DFT results

| compound | space group | system | theory | remark | result |
|---|---|---|---|---|---|
| mercury zinc cadmium sulfide (HgZnCd2S4) | Amm2 | - | r²SCANh | - | theoretical E_g 1.74 eV |
| ScTeSe4 | C2/m | - | mBEEF | - | density of states N(E) averaged over approximately E_F ± 0.2 eV 0.459 states/eV per atom |
| cubic perovskite BaMoO3 | Pm-3m | Hf substituting for Mo, 1 in 8 | PET-MAD-S 1.6 (machine-learned potential) | - | substitution energy -4.60 eV |
| AsLa2N | P4/mmm | - | PBEsol+D3(BJ) | doubtful: it includes the strain energy of another functional's geometry | formation energy referenced to the Fm-3m phases of LaN and LaAs 395.1 meV per atom |
| potassium silver chloride (KAgCl3) | C2/c | neutral chlorine-site vacancy (V_Cl) (2-fold site), 30-site supercell | vdW-DF | - | largest atomic spin magnetic moment 0.227 μ_B |
| vanadium gallium germanide (V5GaGe2) | C2/c | neutral germanium on the gallium site (Ge_Ga), vs. pure elements, 32 atoms/cell | HSE06 hybrid DFT | doubtful: it includes the strain energy of another functional's geometry | energy of formation -0.43 eV |
| TiPdGe | P-6m2 | (11-20) surface, 10.6 Å film | r²SCAN+rVV10 | - | density of states N(E) averaged over approximately E_F ± 0.2 eV 0.618 states/eV per atom |
| H3KO2 | P21/c | neutral oxygen-site vacancy (V_O) (3-fold site), vs. pure elements, 24 atoms/cell | DFT (PBEsol) | - | energy of formation 3.92 eV |
| intermetallic Ta2PdAl3 | P63/mmc | neutral palladium on the aluminum site (Pd_Al), vs. pure elements, 36 atoms/cell | r²SCAN+SOC | doubtful: it includes the strain energy of another functional's geometry | energy of formation 0.57 eV |
| H2S2SeTh2 | - | 2D slab | optB86b-vdW | - | ionisation energy 7.29 eV |
| osmium aluminum oxide (OsAlO4) | P21/c | - | WC | - | magnetic moment 0.11 Bohr magnetons per atom |
| SeTe7TiZr3 | P3m1 | - | HSE06+D3(BJ) | - | density of states N(E) averaged over approximately E_F ± 0.4 eV 0.265 states/eV per atom |
| intermetallic TaIrCoAl | R3m | aluminum-site zinc (Zn_Al), 1 out of 8 | PBEsol+DMFT | - | largest long-lived d-shell local moment in the paramagnetic state 1.547 μ_B; largest equal-time local magnetic moment of any d shell 1.864 μ_B |
| AsSSi | P-1 | 2D slab, 2-layer slab | revTPSS | - | theoretical E_g 1.55 eV |
| intermetallic Zr3Pt4 | R-3 | platinum-site palladium (Pd_Pt) (site 1 of 3), 1 out of 16 | HSE06 hybrid DFT | - | density of states N(E) averaged over approximately E_F ± 0.4 eV 0.434 states/eV per atom |
| magnesium zirconium carbide (MgZr3C2) | P63/mmc | neutral magnesium on the zirconium site (Mg_Zr) (6-fold site), vs. pure elements, 36 atoms/cell | r²SCAN+D3(BJ)-ATM | - | energy of formation 3.44 eV |
| intermetallic Ba5Al6 | P-6m2 | barium-site potassium (K_Ba) (5-fold site), 1 out of 15 | DFT (PBEsol) | - | substitution energy 1.04 eV |
| strontium lanthanum scandium selenide (Sr3La3ScSe8) | R-3m | neutral lanthanum-site vacancy (V_La), 30-site supercell | r²SCAN+D3(BJ)-ATM | - | density of states N(E) averaged over approximately E_F ± 0.4 eV 0.198 states/eV per atom |
| lanthanum gallium antimonide (La4GaSb) | C2/c | neutral lanthanum on the antimony site (La_Sb), 24-site supercell | HSE06 hybrid DFT | - | density of states N(E) averaged over approximately E_F ± 0.4 eV 0.862 states/eV per atom |
| Bi2S2Se | R-3m | 2D slab, 2-layer slab | r²SCAN+D3(BJ) | - | theoretical E_g 1.18 eV |
| elpasolite Br6Cs2InNa | - | neutral bromine-site vacancy (V_Br), vs. pure elements, 30 atoms/cell | mBEEF | doubtful: it includes the strain energy of another functional's geometry | energy of formation 2.60 eV |
| SeSnTeZn | Cm | neutral selenium-site vacancy (V_Se), vs. pure elements, 36 atoms/cell | PET-OMat-S (machine-learned potential) | doubtful: it includes the strain energy of another functional's geometry | energy of formation 1.61 eV |
| tin ruthenium phosphide (Sn4RuP4) | P1 | - | DFT (PBEsol) | - | electron band mass 0.22 m_0 |
| intermetallic Ni3Cu2Ga | P-3m1 | - | r2SCAN meta-GGA | - | length of lattice vector a 3.980 Å; unit-cell edge length c 4.883 Å; calculated density 9.243 g/cm^3; average nearest-neighbour interatomic distance 2.422 Å; minimum nearest-neighbour distance 2.421 Å |
| calcium iron nickel silicide (CaFeNiSi2) | I-4m2 | neutral silicon on the iron site (Si_Fe), 45-site supercell | DFT-LDA | - | density of states N(E) averaged over approximately E_F ± 0.4 eV 0.591 states/eV per atom |
| Ba3MoO6 | C2/m | (010) surface, 9.1 Å film | HSE06 hybrid DFT | doubtful: the cells may differ in a second way, such as a distortion that only some of them made, so their differences needn't come from the stated change | surface formation energy 0.79 J/m² |
| sodium copper silver chloride (Na4CuAgCl6) | Cmmm | - | r2SCAN meta-GGA | - | electron band mass 0.40 m_0 |
| barium iridium oxide (BaIrO3) | C2/c | barium-site potassium (K_Ba) (10-fold site), 1 out of 6 | DFT (PBEsol) | - | density of states N(E) averaged over approximately E_F ± 0.4 eV 0.608 states/eV per atom |
| MgAl2SnO6 | R3 | - | HSE06 hybrid DFT | - | cell volume per atom 9.7 Å³/atom |
| Al2NP | P-4m2 | nitrogen-site germanium (Ge_N), 1 out of 8 | DFT-LDA | doubtful: it includes the strain energy of another functional's geometry | substitution energy 3.05 eV |
| Cr2AlC | R3m | (11-20) surface, 4.2 Å film | PBEsol+DMFT | - | largest long-lived d-shell local moment in the paramagnetic state 1.877 μ_B; largest equal-time local magnetic moment of any d shell 2.595 μ_B |
| Rb2CuAuI2Br4 | Fmmm | - | DFT-LDA | - | orientationally averaged effective hole mass (harmonic average) 0.377 m_0 |